We ran HISS on the Zn_Al–Vac_Al complex in AlN (net spin 3 μB at charge +1 and 2 μB at charge 0) (remark: the same atoms are lower as another defect; the spin is unsure; may be a broken-symmetry spin state; such values missed their lab check) and found that its vertical PL energy, conduction band electron captured by the defect at q = +1 is 4.66 eV, its vertical photoionisation energy for electron release from charge state 0 is 6.49 eV, its vertical PL energy, valence band hole captured by the defect at q = 0 is 0.12 eV and its E_opt (vertical), hole photoionization to the valence band from charge +1 is 1.95 eV.
We ran rev-vdW-DF2 on r²SCAN+rVV10 geometries on the reaction As-As + HF → As-F + H-As of one molecule with one As-As bond in amorphous As2Se3 (at one 2.46 Å bond picked as typical, with the attacked As bonded to 2 Se and 1 As, and the leaving As to 2 Se and 1 As at angles of 88° and 105° to the bond) (remark: barely checked against measurements; a learned potential made the glass; probably about 0.2 eV too low, to judge by coupled cluster on molecules; the highest of 2 saddles) and found that its transition-state energy relative to the gas-phase molecule and pristine glass is 1.43 eV and its barrier to reaction from the molecule's energetically most favourable state beside the bond is 1.84 eV.
We ran PBEsol on HSE06 geometries on interstitial O (charge 0; 0.9 Å into the amorphous InGa3Zn2O8 from the interface; nearest its centre are O at 0.0 Å, O at 1.5 Å and Al at 1.9 Å) in a stack of amorphous Al2O3 on amorphous InGa3Zn2O8 (remark: atoms' shifts narrowly missed their lab check; one small model of the interface) and found that its defect-induced ΔE_B(O 1s) (initial state, one atom 3.1 Å from the defect center, lower of 2 distinct values there) is -0.12 eV, its defect-induced O 1s XPS binding energy shift in the initial-state approximation for the one atom of the higher-valued of 2 types located 3.1 Å from the center of the defect is 0.15 eV and its initial-state O 1s XPS shift produced by the defect at a single atomic site 3.4 Å from its center is -0.20 eV.
We ran r²SCAN molecular dynamics on the recoil ejection of Si from the surface of Si(111) surface capped with one H per outermost atom and then modified by adding HCl at an areal density of 2.6 nm⁻² (kick along the outward normal to the Si atom and not to its ligands, which has 1 Si-Si and 3 Si-Cl bonds to the surface or its ligands and lies 0.82 Å below the highest atom, 1.15 nm² cell at 0 K) (remark: not checked against measurements) and found that its estimated final outward KE of escaped SiCl3 following a recoil of 4.707 eV is 0.56 eV, its estimated final outward KE of escaped SiCl3 following a recoil of 4.9 eV is 0.65 eV, its estimated final outward KE of escaped SiCl3 following a recoil of 6.756 eV is 0.22 eV, its estimated final outward KE of escaped SiCl3 following a recoil of 9.315 eV is 1.61 eV, its estimated final outward KE of escaped SiCl3 following a recoil of 11.54 eV is 1.71 eV and its estimated final outward KE of escaped SiCl3 following a recoil of 12.84 eV is 1.01 eV.
When P-for-Co substitution at the fluorite CoSi2 Σ3 (112)[1-10] STGB (substituting for Co 1.1 Å from the boundary plane, one solute atom per 1.04 nm²) is calculated with DFT-r2SCAN (remark: not checked against measurements), the E_seg relative to a substitutional site in bulk CoSi2 (negative if bound) is -0.52 eV.
When the La_Hf–Y_Zr complex in HfZrO4 [Pc] (polar orthorhombic phase, Hf and Zr in alternate (001) planes, charge -1, spin 1/2, about C1 symmetry, nucleus: Zr with 7 O at 2.04 to 2.22 Å, 3.19 Å from the atom with the most spin) is calculated with r²SCAN on HSE06 geometries (remark: this charge is never the stable one; the defect's images may have set the spin's place; the isotropic part is numerically unsure by about 3 MHz; the isotropic part lacks core polarization; in a test radical the isotropic part was over 25% off the all-electron value), the ⁹¹Zr Fermi contact term A_iso is 4.99 MHz.
We ran DFT-r2SCAN on an O atom (bonded to 2 In and 2 Zn; 3.25 Å from the defect) at interstitial H (charge -1; as H on metal; nearest metals Zn at 1.6 Å, Zn at 1.7 Å, In at 3.0 Å, Zn at 3.0 Å and In at 3.1 Å) in amorphous In-Zn oxide (In:Zn = 1:3) (remark: not checked against measurements; a learned potential made the glass; the structure isn't a minimum in HSE06; usually not the lowest form at this charge; without the cell's charged background, about 0.2 eV higher per unit of positive charge; with the core hole its sign may differ) and found that its O 1s BE shift (initial state only) vs. mean O BE of the defect-free film is -0.20 eV and its initial-state oxygen 1s core-electron binding energy minus that of the same atom without the defect is -0.05 eV.
We ran rev-vdW-DF2//r²SCAN+rVV10 on the reaction O-ZrCl3* + H2O → O-ZrCl2(OH)* + HCl (co-reactant's ligand exchange; following O-H* + ZrCl4 → O-ZrCl3* + HCl; the grafted Zr is bonded to one O and two OH of the surface) on hydroxylated hexagonal-phase La2O3 (0001) (OH coverage = 10.0 nm⁻²) (1.20 nm² cell) (remark: r2SCAN+rVV10 missed its lab check on barriers; the barrier may be largely the molecule's release from another site) and found that its activation energy from the adsorbed state is 1.05 eV, its transition state energy with respect to the isolated reactants is 0.18 eV, its ΔE‡_rev (referenced to an intermediate) is 0.22 eV and its overall activation energy, largest rise from any state to a later one, with desorption included is 1.45 eV.
We ran HSE06 on r²SCAN geometries on Cd on Ga's site at the Ga core of the 30° Shockley partial in GaSb [F-43m] (Burgers vector 1/6⟨112⟩, line along ⟨110⟩, glide plane (111), core structure: glide set, with its core atoms paired along the line, one defect per 17.3 Å of line) (remark: not checked against measurements; includes the potential of a charged line, which depends on the cell; an electronic state is unsure) and found that its charge transition level ε(+1/-1) at the dislocation core, relative to the bulk VBM is 0.27 eV.
When Zr-doped GaAs (F-43m, 3.4×10²⁰ cm⁻³, 1.56% of Ga sites substituted) (periodic array of neutral dopants, at the undoped r2SCAN lattice) is calculated with DFT-r2SCAN (remark: not checked against measurements; dopant states pin the Fermi level, so the carrier count is an estimate), the spin-orbit-induced change in the band-filling energy E_F − E_c of the undoped host at equivalent rigid-band electron doping is 0.002 eV.
When the Sn_In–Vac_In complex in InP (in its lowest form at each charge) is calculated with DFT-HSE06, the shift of the defect formation energy on -1.5% hydrostatic volume change, q = -1, Fermi level pinned at the valence band maximum is -116 meV, the shift of the defect formation energy on +1.5% hydrostatic volume change, q = -1, Fermi level pinned at the valence band maximum is 89 meV, the ΔE_f at -2% biaxial strain in the (001) plane, lowest-energy defect orientation, q = -1, E_F = E_VBM is -276 meV, the ΔE_f at +2% biaxial strain in the (001) plane, lowest-energy defect orientation, q = -1, E_F = E_VBM is -75 meV, the formation energy at -1% strain under [110] uniaxial stress relative to the unstrained crystal, charge state -1, energetically most favourable orientation, Fermi level at the valence band maximum is -107 meV and the formation energy at +1% strain under [110] uniaxial stress relative to the unstrained crystal, charge state -1, energetically most favourable orientation, Fermi level at the valence band maximum is -16 meV.
We ran DFT-r2SCAN on a Zn atom (bonded to 4 O; 2.81 Å from the defect) at an O vacancy holding one H (charge +1; as H on metal; the missing O was bonded to 1 In and 2 Zn; nearest metals Zn at 1.7 Å, Zn at 1.7 Å, Zn at 2.8 Å, In at 3.0 Å and In at 3.3 Å) in amorphous 1:1:4 indium-gallium-zinc oxide (remark: not checked against measurements; a learned potential made the glass; includes a lasting rearrangement of the glass; without the cell's charged background, about 0.2 eV higher per unit of positive charge; with the core hole its sign may differ) and found that its Zn 1s BE shift (initial state only) vs. mean Zn BE of the defect-free film is -0.34 eV and its initial-state zinc 1s core-electron binding energy minus that of the same atom without the defect is -0.36 eV.
When atomic site-swapping disorder in RuAl [Pm-3m] (long-range order parameter 0.91, where 1 is ordered and 0 random, begun with parallel moments) is calculated with r²SCAN on PBEsol geometries (remark: this functional tends to overestimate metals' moments), the density of states at the Fermi level is 0.65 states/(eV atom) and the total energy per atom referenced to the perfect lattice is 0.046 eV atom⁻¹.
When Si on Zr's site next to interstitial O in monoclinic ZrO2 [P21/c] (charge +1, spin 1/2, about C1 symmetry, nucleus: Zr with 7 O at 2.06 to 2.25 Å, 3.01 Å from the atom with the most spin) is calculated with DFT-HSE06 (remark: the isotropic part lacks core polarization), the axial hyperfine parameter b of ⁹¹Zr (defined by A∥ = a + 2b) is -2.10 MHz.
We ran DFT-r2SCAN on an O atom (bonded to 1 In and 2 Ga at 1.84 to 2.19 Å) in amorphous 2:3:1 indium-gallium-zinc oxide (defect-free, quenched sample 6) (remark: such values missed their lab check; a learned potential made the glass) and found that its NQCC C_Q for ¹⁷O is 4.97 MHz and its quadrupole asymmetry parameter η is 0.10.
We ran DFT-r2SCAN on Sb on Se's site in MgZn7Se8 [F-43m] (an ordered alloy, on the 16e site with 4 Zn neighbours at a mean 2.47 Å) and found that its net atomic charge of Sb from Bader analysis, defect charge state +1 is -0.21 e and its net atomic charge of Sb from Bader analysis, defect charge state -1 is -0.53 e.